Compound & Space group & Functional & Remark & Formation energy [eV/atom] \\
\hline
Al4GeO8 & C2/m, #12 & optB88-vdW & doubtful: it includes the strain energy of another functional's geometry & -3.02 \\
SrAsPN4 & Cc, #9 & SCAN & doubtful: it includes the strain energy of another functional's geometry & -0.61 \\
ZrPd4Pt4 & Cm, #8 & DFT-LDA & doubtful: it includes the strain energy of another functional's geometry & -0.49 \\
PdPtAg10 & C2/m, #12 & DFT (PBEsol) & - & -0.02 \\
RuNiZnGa & F-43m, #216 & rVV10 & - & -0.22 \\
Sr2Au3Sn & R-3m, #166 & DFT (r2SCAN) & - & -0.64 \\
ordered FeSn0.5Ge0.5 & P4/mmm, #123 & RPA@PBEsol & doubtful: it includes the strain energy of another functional's geometry & 0.26 \\
NbRhNi & P63/mmc, #194 & DFT (r2SCAN) & - & -0.38 \\
ordered W0.25Mo0.75C & P-6m2, #187 & DFT (PBEsol) & - & -0.23 \\
AgGaSiSe4 & I-4 & WC & - & -0.43 \\
Ag4In3GaO8 & P-3m1, #164 & DFT (r2SCAN) & - & -1.25 \\
PbGaAlO4 & P4/nbm, #125 & hybrid DFT (HSE06) & - & -1.90 \\
BaInZn2Ge & Imm2 & hybrid DFT (HSE06) & - & -0.38 \\
Ca2ZrTiO6 & C2/m, #12 & DFT (r2SCAN) & - & -3.49 \\
CaGa2S4 & Cccm, #66 & DFT (r2SCAN) & - & -1.32 \\
Sr2Mg5Ga3 & Amm2, #38 & PET-MAD-S 1.6 (machine-learned potential) & - & -0.28 \\